{"compound": "Zr8NbBi2", "space_group": "C2/m, No. 12", "method": "DFT (r2SCAN)", "modulus of rigidity [GPa]": 23.6, "Young modulus [GPa]": 65.5, "Poisson's coefficient ν": 0.39, "density [g cm⁻³]": 8.18, "bulk modulus of elasticity [GPa]": 98.0, "universal elastic anisotropy index": 13}
{"compound": "Nb2V5W2", "space_group": "P-1", "method": "DFT (r2SCAN)", "average volume per atom [Å³ per atom]": 15.0}
{"compound": "Bi2MnSe4", "space_group": "Fd-3m, No. 227", "method": "r2SCAN+rVV10", "B/G": 3.55, "longitudinal sound velocity [km s⁻¹]": 3.43, "transverse wave speed c_T [km s⁻¹]": 1.55, "mean acoustic wave velocity [km s⁻¹]": 1.75, "Debye temperature [K]": 170, "κ_min [W/(m·K)]": 0.39}
{"compound": "MnAl5", "space_group": "P-62m, No. 189", "method": "DFT (r2SCAN)", "⟨V_Bader⟩(Mn) [Å3]": 17.1, "⟨V_Bader⟩(Al) [Å3]": 14.4}
{"compound": "Al2TiI4Br4", "space_group": "C2/m", "method": "r2SCAN+U+rVV10 shifted to the HSE06 gap", "static refractive index n(0)": 1.93, "electronic part of the relative permittivity (ε_el)": 3.74, "optical constant n at 589 nm": 1.99, "long-wavelength birefringence": 0.073, "Δn at 589 nm": 0.082, "Abbe coefficient": 24}
{"compound": "Sc2AgAl3", "space_group": "P-6m2, No. 187", "method": "DFT (r2SCAN)", "real part of the dielectric constant at a wavelength of 633 nm": -4.3, "Im(ε) at 633 nm": 17}
{"compound": "MgRu2Al10", "space_group": "Cmcm, No. 63", "method": "DFT (r2SCAN)", "average net Bader charge per Mg atom [e]": 1.63, "average net Bader charge per Ru atom [e]": -5.61, "average net Bader charge per Al atom [e]": 0.96}
{"compound": "Ag2Se", "space_group": "Cmcm, No. 63", "method": "DFT (r2SCAN)", "PDOS(E_F) of silver 4d orbitals per eV per atom of Ag": 0.031, "PDOS(E_F) of selenium 4p orbitals per eV per atom of Se": 0.21}
{"compound": "Sr3Ca2Rh2", "space_group": "C2/m, No. 12", "method": "DFT (r2SCAN)", "intraband plasma frequency [eV]": 2.88, "root-mean-square Fermi velocity [×10⁵ m/s]": 4.52, "ρλ [×10⁻¹⁶ Ω m²]": 27.8, "lowest free-carrier plasma energy [eV]": 2.32, "ω_p,max [eV]": 3.34, "ρ_0λ along the best axis [×10⁻¹⁶ Ω m²]": 21.2}
{"compound": "Ba6RhAu", "space_group": "C2/m, No. 12", "method": "r2SCAN+rVV10", "C44 [GPa]": 5.2, "C55 [GPa]": 11.1, "C66 [GPa]": 6.1, "C15 [GPa]": -2.5, "C25 [GPa]": 0.3, "C35 [GPa]": -0.8}
{"compound": "Zr5Ru", "space_group": "P4/mmm, No. 123", "method": "DFT (r2SCAN)", "E_f [eV per atom]": -0.20}
{"compound": "CaLaAuSe3", "space_group": "Cmcm, No. 63", "method": "r2SCAN+rVV10", "electron effective mass [m_e]": 0.33}